formula & space group & case & theory & remark & result \\
\hline
orthorhombic KLa₂MnO₅ & Immm & ferromagnetic alignment & DFT (PBEsol) & - & lattice parameter a 3.884 Å; lattice constant b 6.122 Å; length of lattice vector c 11.33 Å; mass density 5.570 g/cm^3; mean NN distance 2.229 Å \\
ZrRhPdCo & Pmmm & - & DFT (PBEsol) & - & νH 0.289; polycrystalline P-wave velocity 5.673 km s⁻¹; S-wave velocity of the polycrystalline material 3.088 km s⁻¹; Debye temperature derived from elastic moduli 420.8 K \\
Ir2AgCu3Al2 & R3m & +2% biaxial strain in the (0001) plane, other dimensions held & PET-MAD-S 1.6 (machine-learned potential) & - & E_strain 13.18 meV/atom; direction-averaged in-plane stress σip (positive for tension) 7.578 GPa \\
Ca6HfS8 & Fm-3m & -1.5% uniaxial strain along [111] & DFT (PBEsol) & - & effective mass of electrons 0.51 m₀ \\
orthorhombic Cr₃O₅Sr₂ & Cmmm & - & DFT (PBEsol) & - & net magnetic moment μ 0.98 μB/atom \\
Pd2Ir3Ni2 & R3m & on the lattice of Pd2Co3Ni2 & DFT (PBEsol) & - & density of electronic states g(E) within roughly 0.2 eV on either side of the Fermi level 1.185 states/eV per atom \\
orthorhombic CaPb₂Te₃ & Immm & - & DD-RSH-CAM & - & calculated lowest direct band-gap energy E_dir 1.736 eV \\
monoclinic IrSbTe & P2₁/c & - & PET-MAD-S 1.6 (machine-learned potential) & - & Voigt–Reuss–Hill shear modulus 67.60 GPa; Young's modulus (Voigt–Reuss–Hill average) 169.3 GPa; νH 0.252; polycrystalline P-wave velocity 4.419 km s⁻¹; S-wave velocity of the polycrystalline material 2.544 km s⁻¹; Debye temperature derived from elastic moduli 294.1 K \\
orthorhombic CaMn₂O₅ & Pmmn & +3% uniaxial strain parallel to [001] & MS2 & - & maximum site-projected spin moment 2.516 μB \\
orthorhombic Al₂GeMn & Cmcm & spin-restricted & DFT (PBEsol) & - & lattice parameter a 3.833 Å; lattice constant b 7.589 Å; length of lattice vector c 7.872 Å; mass density 5.265 g/cm^3; mean NN distance 2.474 Å \\
rhombohedral Co₃GaMn₂S₈ & R3̄m & - & HSE06 hybrid DFT & not the ground state; doubtful & calculated band gap 1.22 eV \\
triclinic CoNiSe₈V₄ & P1̄ & under 5 GPa & DFT (PBEsol) & - & calculated band gap 0.00 eV \\